Computed values

We ran r2SCAN on an O atom (bonded to 3 In and 1 Ga; 3.12 Å from the defect) at an O vacancy (charge 0; the missing O was bonded to 1 In, 1 Ga and 1 Zn; nearest metals In at 1.6 Å, Ga at 1.7 Å, Zn at 1.8 Å, In at 3.7 Å and Zn at 4.0 Å) in reduced-density amorphous InGaZnO4 (ρ = 4.75 g cm⁻³) (remark: such values missed their lab check; a learned potential made the glass) and found that its ¹⁷O C_Q is -2.99 MHz and its asymmetry parameter η of the electric field gradient tensor is 0.56. When an O atom (bonded to 2 In and 1 Ga; 2.83 Å from the defect) at an O vacancy holding one H (charge -1; as H on metal; the missing O was bonded to 1 In and 2 Ga; nearest metals Ga at 1.9 Å, In at 2.0 Å, Ga at 2.7 Å, Zn at 3.1 Å and Zn at 3.3 Å) in amorphous In-Ga-Zn oxide (In:Ga:Zn = 2:1:1) is calculated with HSE06 on r²SCAN geometries (remark: such values missed their lab check; a learned potential made the glass; it may ionize in a larger cell; metals trap two of the electrons, and in HSE06 such forms are almost never as stable as charge +1), the ¹⁷O C_Q is 6.08 MHz. When an O atom (bonded to 1 In, 1 Ga and 2 Zn; 2.80 Å from the defect) at an O vacancy holding one H (charge -1; as H on metal; the missing O was bonded to 2 Ga and 1 Zn; nearest metals Ga at 1.6 Å, Zn at 2.0 Å, In at 3.0 Å, Zn at 3.2 Å and Zn at 3.4 Å) in amorphous In-Ga-Zn oxide (In:Ga:Zn = 1:1:2) is calculated with r2SCAN (remark: such values missed their lab check; a learned potential made the glass; it may ionize in a larger cell; metals trap two of the electrons, and in HSE06 such forms are almost never as stable as charge +1; includes a lasting rearrangement of the glass), the ¹⁷O C_Q is 2.24 MHz and the asymmetry parameter η of the electric field gradient tensor is 0.52. We ran LAK on r²SCAN geometries on an O atom (bonded to 2 In and 1 Ga; 3.91 Å from the defect) at interstitial H (charge -1; as H on metal; nearest metals In at 1.9 Å, In at 2.0 Å, In at 2.2 Å, Zn at 2.9 Å and Ga at 3.2 Å) in non-crystalline In–Ga–Zn oxide with [In]:[Ga]:[Zn] = 2:2:1 (remark: such values missed their lab check; a learned potential made the glass; usually not the lowest form at this charge) and found that its ¹⁷O C_Q is 5.66 MHz. We ran r2SCAN on an O atom (bonded to 1 In, 2 Ga and 1 Zn; 3.65 Å from the defect) at an O vacancy (charge +2; the missing O was bonded to 1 Ga and 3 Zn; nearest metals Zn at 2.1 Å, Zn at 2.4 Å, Ga at 2.5 Å, Ga at 2.9 Å and Zn at 3.2 Å) in non-crystalline In–Ga–Zn oxide with [In]:[Ga]:[Zn] = 1:3:6 (remark: such values missed their lab check; a learned potential made the glass; the structure isn't a minimum in HSE06; includes a lasting rearrangement of the glass) and found that its ¹⁷O C_Q is -3.55 MHz and its asymmetry parameter η of the electric field gradient tensor is 0.79. We ran LAK on r²SCAN geometries on an O atom (bonded to 2 Ga and 1 Zn at 1.81 to 2.07 Å) (the higher in coupling of 2 such) in non-crystalline In–Ga–Zn oxide with [In]:[Ga]:[Zn] = 1:3:2 (melt-quench model no. 7, without defects) (remark: such values missed their lab check; a learned potential made the glass) and found that its ¹⁷O C_Q is 4.92 MHz. When an O atom (neighbours In at 2.19 Å (which has 5 O), In at 2.20 Å (5 O), In at 2.27 Å (5 O), In at 2.35 Å (5 O); 2.73 Å from the defect) at an O vacancy holding one H (charge +1; as H on metal; the missing O was bonded to 1 In, 1 Ga and 1 Zn; nearest metals Ga at 2.0 Å, Zn at 2.0 Å, In at 2.2 Å, In at 3.2 Å and In at 3.3 Å) in non-crystalline In–Ga–Zn oxide with [In]:[Ga]:[Zn] = 4:2:3 is calculated with r2SCAN (remark: such values missed their lab check; a learned potential made the glass; includes a lasting rearrangement of the glass), the ¹⁷O C_Q is 2.46 MHz and the asymmetry parameter η of the electric field gradient tensor is 0.63. When an O atom (bonded to 3 In and 1 Ga; to 2 In and 1 Ga without the defect; 2.93 Å from the defect) at interstitial H (charge -1; as H on metal; nearest metals In at 1.8 Å, In at 1.9 Å, Ga at 3.1 Å, Ga at 3.3 Å and In at 3.3 Å) in non-crystalline In–Ga–Zn oxide with [In]:[Ga]:[Zn] = 10:1:1 is calculated with LAK on r²SCAN geometries (remark: such values missed their lab check; a learned potential made the glass; usually not the lowest form at this charge; includes a lasting rearrangement of the glass), the ¹⁷O C_Q is 3.04 MHz. We ran LAK on r²SCAN geometries on an O atom (bonded to 4 In; 3.38 Å from the defect) at interstitial H (charge -1; as H on metal; nearest metals In at 1.8 Å, In at 2.2 Å, In at 2.5 Å, In at 3.0 Å and In at 3.1 Å) in amorphous In-Ga-O with In:Ga = 3:1 (remark: such values missed their lab check; a learned potential made the glass; usually not the lowest form at this charge) and found that its ¹⁷O C_Q is 2.85 MHz. When an O atom (bonded to 3 Ga and 1 Zn; 2.56 Å from the defect) at an O vacancy holding two H (charge +2; as one H on metal and a hydroxyl; the missing O was bonded to 2 Ga and 1 Zn; nearest metals Ga at 1.8 Å, Ga at 1.9 Å, Zn at 2.3 Å, Zn at 2.7 Å and Zn at 3.6 Å) in amorphous Ga-Zn-O with Ga:Zn = 1:2 is calculated with LAK on r²SCAN geometries (remark: such values missed their lab check; a learned potential made the glass), the ¹⁷O C_Q is -2.57 MHz. We ran LAK on r²SCAN geometries on an O atom (bonded to 4 Zn; 2.81 Å from the defect) at an O vacancy (charge 0; the missing O was bonded to 2 Ga and 1 Zn; nearest metals Ga at 1.4 Å, Ga at 1.6 Å, Zn at 1.7 Å, Zn at 3.3 Å and Zn at 3.4 Å) in amorphous Ga-Zn-O with Ga:Zn = 1:5 (remark: such values missed their lab check; a learned potential made the glass) and found that its ¹⁷O C_Q is 1.56 MHz. When an O atom (bonded to 1 In and 2 Ga at 1.87 to 2.10 Å) in amorphous In-Ga oxide (In:Ga = 1:1) (defect-free, quenched sample 4) is calculated with r2SCAN (remark: such values missed their lab check; a learned potential made the glass), the ¹⁷O C_Q is 6.42 MHz and the asymmetry parameter η of the electric field gradient tensor is 0.33.